DFT (r2SCAN) run on CuInP₂Se₆ (copper indium phosphorus selenide) (#146) finished: conduction-band effective mass = 0.23 m₀
DFT (r2SCAN) run on LuYSb₂ (#166) finished: electrical resistivity due to phonon scattering at 300 K in the direction of highest conductivity, calculated with r²SCAN = 21.71 μΩ·cm, maximum-to-minimum directional resistivity ratio from the r²SCAN functional = 1, ρph(77 K) from Ziman's formula with r2SCAN = 3.57 μΩ·cm, temperature coefficient of the phonon-limited resistivity at 300 K in r2SCAN = 0.36 % per K, Drude mean free time of electrons at 300 K from the r2SCAN functional = 45.0 fs, unscreened plasma frequency ωp from the r²SCAN functional = 2.24 eV
r2SCAN+rVV10 run on Hg₂Mo₃Te₃ (#63) finished: ρ = 8.73 g cm⁻³, decomposition energy ΔEd (compound minus competing phases) = 15 meV atom⁻¹, atomization energy per atom = 3.55 eV per atom, DOS(EF) = 0.29 per eV per atom
DFT (r2SCAN) run on LiAlF₄ (lithium aluminum tetrafluoride) (#216) (remark: without LO-TO splitting) finished: top zone-centre optical mode = 792 1/cm
r2SCAN+D4 run on Ti(SCN)2Cl2 (P2/c) finished: enthalpy of formation = -0.6 eV per atom
r2SCAN+D4 run on TaNbNF7 (P21) finished: magnetization M = 0.0 μB/atom
hybrid DFT (HSE06) run on KCN (potassium cyanide) (#59) finished: calculated Eg^dir = 7.14 eV
r2SCAN+rVV10 run on SbCl₄F (#82) finished: ρ = 2.96 g cm⁻³, atomization energy per atom = 2.72 eV per atom